DFT results

[PBEsol] Rh6MgSi4 (space group P-6m2, No. 187): bulk resistivity at room temperature = 24 μΩ-cm
[PBEsol] ordered Ti0.5Hf0.5Si (space group Pmc2_1, No. 26), on the lattice of TiNbSi2: bulk resistivity at room temperature = 17 μΩ-cm
[PBEsol] AlNbTi (space group Imm2, No. 44): bulk resistivity at room temperature = 50 μΩ-cm
[r2SCAN] Pt7Sn (space group Fm-3m): bulk resistivity at room temperature = 29 μΩ-cm
[PBEsol] ordered Ba0.5Sr0.5Al2 (space group F-43m, No. 216): bulk resistivity at room temperature = 27 μΩ-cm
[r2SCAN] BaGa4Si3 (space group P4/mmm), on the lattice of BaGa4Al3: bulk resistivity at room temperature = 34 μΩ-cm
[PBEsol] GaAu2Sb (space group R3m, No. 160): bulk resistivity at room temperature = 16 μΩ-cm
[r2SCAN] SnY2N (space group R-3m, No. 166): bulk resistivity at room temperature = 33 μΩ-cm